Compound & Symmetry & Case & Theory & Work function [eV] \\
\hline
orthorhombic Zn3AgRh2 & Cmmm, no. 65 & (010) facet, 6.3 Å thick film & r²SCAN & 4.79 \\
hexagonal GaCuNb4C2 & P-6m2, no. 187 & (11-20) facet, 7.8 Å thick film & PBEsol & 3.73 \\
hexagonal MoFe2 & P6_3/mmc, no. 194 & (10-10) facet, 8.0 Å thick film & PBEsol & 4.48 \\
Mg2Ni3As & P63/mmc & (10-10) surface, 12.9 Å film & r²SCAN & 4.06 \\